r2SCAN run on RhAlLa2O6 (space group P2_1/c) finished: G-modulus = 91 GPa, modulus of elasticity in tension = 235 GPa
r2SCAN run on Mg5TeSe3S (space group R-3m) finished: G-modulus = 42 GPa, modulus of elasticity in tension = 104 GPa
r²SCAN+D4 run on nevskite (bismuth monoselenide) finished: G-modulus = 17 GPa, modulus of elasticity in tension = 44 GPa
r2SCAN run on Mo4Sn3PbO16 (space group Pm) finished: G-modulus = 14 GPa, modulus of elasticity in tension = 33 GPa
r2SCAN run on LaPrNi8Ru2 (space group Pmm2) finished: G-modulus = 61 GPa, modulus of elasticity in tension = 160 GPa
r2SCAN run on Ni9CdInSnN3 (space group Amm2) finished: G-modulus = 69 GPa, modulus of elasticity in tension = 186 GPa
r2SCAN run on aragonite-type neodymium orthoborate finished: G-modulus = 58 GPa, modulus of elasticity in tension = 151 GPa
r²SCAN+rVV10 run on RaHfS3 (space group I4/mcm) finished: G-modulus = 37 GPa, modulus of elasticity in tension = 97 GPa
r²SCAN+rVV10 run on LuAcS3 (space group Pnma) finished: G-modulus = 43 GPa, modulus of elasticity in tension = 109 GPa
r2SCAN run on KIr6GeAs3 (space group P-6m2) finished: G-modulus = 60.2 GPa, modulus of elasticity in tension = 165 GPa
r²SCAN+rVV10 run on Y3SbSe3 (space group I4_132) finished: G-modulus = 31 GPa, modulus of elasticity in tension = 78 GPa
r2SCAN run on Ba3PO2N2H (space group Pnma) finished: G-modulus = 38 GPa, modulus of elasticity in tension = 97 GPa
r2SCAN run on 3R-RhAgO2 finished: G-modulus = 39 GPa, modulus of elasticity in tension = 109 GPa
r2SCAN run on Rh4FeMn2Sb (space group P4/mmm) finished: G-modulus = 54 GPa, modulus of elasticity in tension = 148 GPa
r2SCAN run on Pd8TaHf5 (space group P4/mmm) finished: G-modulus = 51 GPa, modulus of elasticity in tension = 139 GPa
r2SCAN run on Cu2SiS3 (space group Cmc2_1) finished: G-modulus = 37 GPa, modulus of elasticity in tension = 99 GPa
r2SCAN run on Ba8O(O2)7 (space group I4mm) finished: G-modulus = 39 GPa, modulus of elasticity in tension = 99 GPa
r2SCAN run on Y4Ga3Te (space group Cmcm) finished: G-modulus = 45 GPa, modulus of elasticity in tension = 111 GPa
r²SCAN+rVV10 run on Ge5O25As6 (space group R-3) finished: G-modulus = 44 GPa, modulus of elasticity in tension = 107 GPa
r²SCAN+D4 run on PtNiP4 (space group P-1) finished: G-modulus = 80 GPa, modulus of elasticity in tension = 201 GPa
r2SCAN run on Ca4Ba3H12Br2 (space group P-6) finished: G-modulus = 25 GPa, modulus of elasticity in tension = 62 GPa
r2SCAN run on TaTi2CN2 (space group Pmmn) finished: G-modulus = 204 GPa, modulus of elasticity in tension = 499 GPa
r²SCAN+rVV10 run on Ba7Ag2Bi (space group Cmc21) finished: G-modulus = 7 GPa, modulus of elasticity in tension = 19 GPa
r2SCAN run on Nb16Sr6NaO32 (space group Pmm2) finished: G-modulus = 53 GPa, modulus of elasticity in tension = 138 GPa
r2SCAN run on RhZnTlSe3 (space group R3m) finished: G-modulus = 30 GPa, modulus of elasticity in tension = 78 GPa
r2SCAN run on CsAs2S3 (space group Pmmn) finished: G-modulus = 2 GPa, modulus of elasticity in tension = 7 GPa
r2SCAN run on MoTaO4 (space group Cmmm) finished: G-modulus = 81 GPa, modulus of elasticity in tension = 219 GPa
r²SCAN+rVV10 run on RhLa5Te4 (space group C2/m) finished: G-modulus = 26 GPa, modulus of elasticity in tension = 68 GPa
r2SCAN run on Co7Ni3 (space group Amm2) finished: G-modulus = 104 GPa, modulus of elasticity in tension = 269 GPa
r2SCAN run on SnBeAg2S4 (space group I-42m) finished: G-modulus = 22 GPa, modulus of elasticity in tension = 60 GPa
r2SCAN run on Al3CuMn3Si (space group Amm2) finished: G-modulus = 73 GPa, modulus of elasticity in tension = 179 GPa
r²SCAN+D4 run on ZrPo3 (space group P2_1/m) finished: G-modulus = 15 GPa, modulus of elasticity in tension = 38 GPa